Calculated properties

Q: What does r2SCAN meta-GGA give for HfFe2Co2Al8 in C2/m?
A: The maximum magnetic moment on an individual atom is 2.07 Bohr magnetons, the μ_0M_s is 0.00 T, the absolute DOS spin polarization at E_F is 0.00 % and the energy by which FM order is favored over the best competing order is -8 meV per magnetic atom.

Task: estimate the r2SCAN meta-GGA result for AuGaHfO₃ in C2/c.
Answer: magnetic moment 0.00 μB/atom

Task: estimate the r2SCAN meta-GGA result for ScRuMoO₆ in P-42₁m.
Answer: volumetric mass density 5.61 g/cc, formation energy with respect to competing phases 24 meV per atom, cohesive energy per atom 5.98 eV atom⁻¹ and total density of states (TDOS) at E_F 0.05 per eV per atom

Experimentally, Bi2O3 (P21/c) has a band gap of 2.8 eV (approximate).
Q: What does r2SCAN+rVV10 give for alpha-bismuth oxide in P2₁/c?
A: The computed band gap is 2.64 eV.